We ran DFT-r2SCAN on a (0 1 0) slab of triclinic Al₄Nb₃O₁₄ in P1̄, No. 2 (remark: on (010), with the saddle 0.02 eV below the gas) and found that its dissociative adsorption barrier of gas-phase CH₄ with the functional used in this calculation is 0.00 eV.